| Formula | Symmetry | Functional | Result |
|---|---|---|---|
| Cu on the Pd(100) seed (−2% strain, 0.02 ML/s deposition at 405 K) | - | GGA-PBE | terrace barrier 0.634 eV; descent barrier 0.487 eV |
| TlLuS2 | R-3m | r²SCAN+rVV10 | formation energy -1.69 eV per atom |
| Ba2MgSi2 | Cmcm | r²SCAN | volume 29.9 Å³ per atom |
| Sr2SCl2 | P-3m1 | r²SCAN+rVV10 | calculated band gap 4.20 eV |